First-principles data

At the r2SCAN meta-GGA level, Ru2LuB2 (I4/mmm) shows a net magnetic moment μ of 0.00 μB/atom.
At the GGA-PBE level, Cr2ZrH2 (I-4) shows a net magnetic moment μ of 0.00 μB/atom.
At the r2SCAN meta-GGA level, Cd2Tl2Te3 (Pnma) shows a net magnetic moment μ of 0.00 μB/atom.
According to r2SCAN meta-GGA, VNbLi2O4 (P63/mmc) (remark: the magnetic order is undecided) has a net magnetic moment μ of 0.00 μB/atom.